Fm-3m GeTe(100) with a Fm-3m LaBi(100) overlayer | r²SCAN+rVV10 (remark: this method failed a lab check: work of separation) | work of separation: 0.71 J/m²
ML MoSe₂ channel with an a-Al₀.₈Ti₀.₂O₁.₆ dielectric | r²SCAN with hybrid band edges (remark: a learned potential made the glass; this method failed its lab check) | electron barrier: 1.258 eV | hole barrier: 3.256 eV